Simulation summary

When MgTiNi2Bi2 [I-42d] (at 600 K) is calculated with DFT-r2SCAN, the 100 × F_cubic/F_harmonic at classical thermal displacements is 22, the percentage share of four-phonon interactions in the scattering of heat-conducting phonons is 10 and the coherence contribution to lattice thermal conductivity in percent is 6.
We ran r²SCAN+U on ZnNi2IrO6 [R3] (at 300 K) and found that its 100 × F_cubic/F_harmonic at classical thermal displacements is 15, its percentage share of four-phonon interactions in the scattering of heat-conducting phonons is 12 and its coherence contribution to lattice thermal conductivity in percent is 3.
When orthorhombic BaNiC₂ [Amm2, no. 38] (at 300 K) is calculated with DFT-r2SCAN, the 100 × F_cubic/F_harmonic at classical thermal displacements is 18, the percentage share of four-phonon interactions in the scattering of heat-conducting phonons is 6 and the coherence contribution to lattice thermal conductivity in percent is 0.00.
We ran DFT-r2SCAN on orthorhombic BiSc₂IrO₈ [Cmmm, no. 65] (at 600 K) and found that its 100 × F_cubic/F_harmonic at classical thermal displacements is 19, its percentage share of four-phonon interactions in the scattering of heat-conducting phonons is 8 and its coherence contribution to lattice thermal conductivity in percent is 6.
We ran DFT-r2SCAN on orthorhombic Ba₄AgCuO₆ [Cmcm, no. 63] (at 300 K) and found that its 100 × F_cubic/F_harmonic at classical thermal displacements is 19, its percentage share of four-phonon interactions in the scattering of heat-conducting phonons is 6 and its coherence contribution to lattice thermal conductivity in percent is 9.
When orthorhombic LiFeSe₄O₁₀ [Pnc2, no. 30] (at 300 K) is calculated with r²SCAN+U, the 100 × F_cubic/F_harmonic at classical thermal displacements is 16, the percentage share of four-phonon interactions in the scattering of heat-conducting phonons is 11 and the coherence contribution to lattice thermal conductivity in percent is 24.
We ran DFT-r2SCAN on C15 TaV₂ (at 600 K) and found that its 100 × F_cubic/F_harmonic at classical thermal displacements is 13, its percentage share of four-phonon interactions in the scattering of heat-conducting phonons is 7 and its coherence contribution to lattice thermal conductivity in percent is 1.
We ran r²SCAN+U on orthorhombic barium monoferrite [Cmc2₁, no. 36] (at 300 K) and found that its 100 × F_cubic/F_harmonic at classical thermal displacements is 19, its percentage share of four-phonon interactions in the scattering of heat-conducting phonons is 8 and its coherence contribution to lattice thermal conductivity in percent is 15.
We ran DFT-r2SCAN on beta-lanthanum pentaborate (at 300 K) and found that its 100 × F_cubic/F_harmonic at classical thermal displacements is 12, its percentage share of four-phonon interactions in the scattering of heat-conducting phonons is 6 and its coherence contribution to lattice thermal conductivity in percent is 10.
We ran DFT-r2SCAN on monoclinic Cs₄IrO₄ [C2/m, no. 12] (at 300 K) and found that its 100 × F_cubic/F_harmonic at classical thermal displacements is 24, its percentage share of four-phonon interactions in the scattering of heat-conducting phonons is 14 and its coherence contribution to lattice thermal conductivity in percent is 15.
When cubic AgCr₂Se₄ [Fd-3m, no. 227] (at 600 K) is calculated with DFT-r2SCAN, the 100 × F_cubic/F_harmonic at classical thermal displacements is 29, the percentage share of four-phonon interactions in the scattering of heat-conducting phonons is 16 and the coherence contribution to lattice thermal conductivity in percent is 9.
When monoclinic Mg₄NiO₅ [C2/m, no. 12] (at 600 K) is calculated with r²SCAN+U, the 100 × F_cubic/F_harmonic at classical thermal displacements is 19, the percentage share of four-phonon interactions in the scattering of heat-conducting phonons is 13 and the coherence contribution to lattice thermal conductivity in percent is 8.
We ran DFT-r2SCAN on monoclinic CuRuTeO₆ [C2/c, no. 15] (at 300 K) and found that its 100 × F_cubic/F_harmonic at classical thermal displacements is 15, its percentage share of four-phonon interactions in the scattering of heat-conducting phonons is 11 and its coherence contribution to lattice thermal conductivity in percent is 6.
When Cu3(PO4)2 [P-1] (at 600 K) is calculated with DFT-r2SCAN, the 100 × F_cubic/F_harmonic at classical thermal displacements is 21, the percentage share of four-phonon interactions in the scattering of heat-conducting phonons is 24 and the coherence contribution to lattice thermal conductivity in percent is 18.
We ran DFT-r2SCAN on monoclinic MnRh₂Te₂Se₂ [C2/m, no. 12] (at 300 K) and found that its 100 × F_cubic/F_harmonic at classical thermal displacements is 19, its percentage share of four-phonon interactions in the scattering of heat-conducting phonons is 6 and its coherence contribution to lattice thermal conductivity in percent is 4.
We ran DFT-r2SCAN on YbNbO4 [C2/c] (at 300 K) and found that its 100 × F_cubic/F_harmonic at classical thermal displacements is 14, its percentage share of four-phonon interactions in the scattering of heat-conducting phonons is 6 and its coherence contribution to lattice thermal conductivity in percent is 7.
We ran DFT-r2SCAN on orthorhombic MgZnNI [Pnma, no. 62] (at 600 K) and found that its 100 × F_cubic/F_harmonic at classical thermal displacements is 24, its percentage share of four-phonon interactions in the scattering of heat-conducting phonons is 21 and its coherence contribution to lattice thermal conductivity in percent is 22.
When monoclinic In₂Te₂Se [Cc, no. 9] (at 300 K) is calculated with r²SCAN+rVV10, the 100 × F_cubic/F_harmonic at classical thermal displacements is 21, the percentage share of four-phonon interactions in the scattering of heat-conducting phonons is 21 and the coherence contribution to lattice thermal conductivity in percent is 4.
When ScSnMoO6 [P42nm] (at 600 K) is calculated with r²SCAN+U, the 100 × F_cubic/F_harmonic at classical thermal displacements is 20, the percentage share of four-phonon interactions in the scattering of heat-conducting phonons is 8 and the coherence contribution to lattice thermal conductivity in percent is 13.
We ran r²SCAN+U on monoclinic Co(VO)₂(PO₄)₂ [P2₁/c, no. 14] (at 600 K) and found that its 100 × F_cubic/F_harmonic at classical thermal displacements is 19, its percentage share of four-phonon interactions in the scattering of heat-conducting phonons is 21 and its coherence contribution to lattice thermal conductivity in percent is 32.
When stibivanite (VSb2O5) [C2/c] (at 300 K) is calculated with r²SCAN+U, the 100 × F_cubic/F_harmonic at classical thermal displacements is 15, the percentage share of four-phonon interactions in the scattering of heat-conducting phonons is 19 and the coherence contribution to lattice thermal conductivity in percent is 9.
When rhombohedral perovskite lanthanum aluminate (at 600 K) is calculated with DFT-r2SCAN, the 100 × F_cubic/F_harmonic at classical thermal displacements is 16, the percentage share of four-phonon interactions in the scattering of heat-conducting phonons is 16 and the coherence contribution to lattice thermal conductivity in percent is 18.
When monoclinic gold monosulfide [C2/m, no. 12] (at 300 K) is calculated with r²SCAN+rVV10, the 100 × F_cubic/F_harmonic at classical thermal displacements is 18, the percentage share of four-phonon interactions in the scattering of heat-conducting phonons is 12 and the coherence contribution to lattice thermal conductivity in percent is 0.00.
When monoclinic Y₂RuO₆ [P2₁/c, no. 14] (at 300 K) is calculated with DFT-r2SCAN, the 100 × F_cubic/F_harmonic at classical thermal displacements is 16, the percentage share of four-phonon interactions in the scattering of heat-conducting phonons is 6 and the coherence contribution to lattice thermal conductivity in percent is 10.